DFT results

zircon-type LuPO4 (space group I41/amd) by an estimate of Ce³⁺'s light (r2SCAN+U ΔSCF and a learned potential's force constants) => estimated Stokes shift of Ce³⁺ 0.09 eV, estimated width of each of Ce³⁺'s two emission bands at 300 K 134 meV